Calculations on Ni substituting for Si at the asymmetric 104° grain boundary (2 -3 5)/(-1 0 -1) in MnP-type NiSi (lowest arrangement found, 3.16 antisite atoms per nm²) with PBEsol (remark: not checked against measurements; a lower structure may exist) yield a segregation energy from a substitutional site in bulk NiSi (negative if bound) (mean per antisite atom) of -1.62 eV.